Computed values

Pbcn BiVO4(010) on Cmc21 Si2N2O(110) / r2SCAN+rVV10 / work of interfacial separation 2.23 J/m2 / shortest interfacial contact distance 1.65 angstrom / interfacial dipole -0.02 eV
I-42d ZnSnSb2(110) on I-42d AgInTe2(110) / r2SCAN+rVV10 / work of separation (WoS) 1.02 J/m2 / shortest interfacial contact distance 2.70 angstrom / interfacial dipole -0.09 eV